Calculated properties

Fr₂LiInCl₆ (No. 225), Zn_{In} defect, 1 in 4 by PBEsol (remark: doubtful: the moment doesn't fit the electron count, so bands are partly filled on this k-mesh) → net magnetic moment of the simulation cell (spin only) 0.506 Bohr magnetons, largest local spin magnetic moment μ_spin 0.054 Bohr magnetons
Y₂Rh₂Zn(100) (No. 71), 10.2 Å film by r2SCAN → mean nearest-neighbour distance 2.636 Å, film thickness measured between the outermost atomic centers 8.249 Å, shortest interatomic distance 2.490 Å
Cd₆SSe₅(101̄0) (No. 157), 19.2 Å film by r2SCAN → EA 4.49 eV
NbMoRuC(112̄0) (No. 187), 6.0 Å film by vdW-DF3-opt1 → electronic DOS in a window of about ±0.2 eV centered on the Fermi energy 0.774 states/eV per atom